Simulation summary

r2SCAN + SOC predicts that InCuSrS3 (P21/m) has a spin-orbit-induced spin splitting in the valence band of 0.00 meV, a valence-band spin-splitting strength α_v of 0.00 eV Å, a conduction band spin-splitting energy of 0.00 meV and a spin-splitting strength α in the conduction band of 0.00 eV Å. r2SCAN predicts that Ga2IrRhCa (I-4m2) has a Ca-3d N(E_F) per eV per Ca atom of 0.13, a Rh-4d N(E_F) per eV per Rh atom of 0.17, an Ir-5d N(E_F) per eV per Ir atom of 0.19, a Ga-4s N(E_F) per eV per Ga atom of 0.024 and a Ga-4p N(E_F) per eV per Ga atom of 0.27. HSE06 gives cotunnite-type BaF2 a calculated direct band gap of 9.12 eV and a calculated E_g^SOC of 9.09 eV. As measured, BaF2 (Fm-3m) has a band gap of 10.5 eV. As measured, BaF2 (fluorite, Fm-3m) has a smallest direct gap of 11.0 eV (single crystal, Γ15-Γ1 interband transition, above exciton peak, reflection spectra). r2SCAN predicts that L12 Rh3Th has a Fermi-level DOS including spin-orbit effects of 0.77 per eV per atom. r2SCAN gives RuYO4 (P21/c) (remark: elastically unstable) a crystal density of 5.88 g/cm³. r2SCAN predicts that PtRh2Mo (Ama2) has an Im ε_inter at ħω = 3 eV of 32 and an Im ε_inter at ħω = 5 eV of 8.5. r2SCAN gives MgPbF4 (Cmc21) a lead electric field gradient (V_zz) of 14.8 ×10²¹ V/m², a quadrupole asymmetry parameter for lead of 0.08, a magnesium electric field gradient (V_zz) of 0.31 ×10²¹ V/m², a quadrupole asymmetry parameter for magnesium of 0.22, a Mg quadrupolar coupling constant C_Q (absolute value) of 1.51 MHz and a highest ν_NQR(Mg) of 0.449 MHz. r2SCAN+U gives Ta2CrZn2O8 (P-1) an average Bader volume of Zn of 9.4 Å^3, an average Bader volume of Cr of 10.1 Å^3, an average Bader volume of Ta of 9.3 Å^3 and an average Bader volume of O of 12.7 Å^3. r2SCAN predicts that Fe2TlS2 (Cmcm) has a magnetization M of 0.0 μB per atom. r2SCAN predicts that Na2PH (Cmcm) has an electron effective mass along a of 0.27 m0, an electron effective mass along [001] of 0.28 m0 and a m_e*[010] of 0.59 m0. r2SCAN+rVV10 gives alpha-P4S4 (C2/c) an average Bader volume of P of 20.1 Å^3 and an average Bader volume of S of 26.2 Å^3. r2SCAN gives InCoLa6 (C2/m) a bulk resistivity times mean free path along the axis where the product is largest of 30.4 ×10⁻¹⁶ Ω m². r2SCAN+U predicts that Sr2CoFeO6 (Cmmm) has a bare intraband plasma frequency ħω_p of 2.82 eV, a minimum Drude plasma frequency over polarization directions of 2.60 eV, a lowest volume plasmon energy E_p of 4.02 eV, a width of the transparent region above the plasmon frequency of 0.00 eV, a solar absorptivity of the opaque material of 61 % and a visible light transmission (VLT) through a 10 nm film of 49 %. r2SCAN predicts that PaBiO4 (I41/amd) has a m*_DOS (electrons) of 10 m0, an effective DOS N_c (T = 300 K) of 8e+20 cm^-3, an energy difference between the first and second conduction bands of 0.00 eV, a hole effective mass of 0.98 m0, a m*_DOS,h of 3.4 m0 and an effective valence band density of states (300 K) of 1.6e+20 cm^-3. HSE06 gives Cs3AtO4 (Imm2) a calculated direct band gap of 3.21 eV, a calculated E_g^SOC of 3.02 eV and a calculated direct gap E_g,dir with spin-orbit coupling included of 3.05 eV. r2SCAN+rVV10 predicts that PbTl6Br8 (R-3) has an E_above_hull of 36 meV per atom, a cohesive energy per atom of 2.88 eV per atom, a crystal density of 6.53 g/cm³ and an energy of formation including the spin-orbit interaction of -0.859 eV per atom.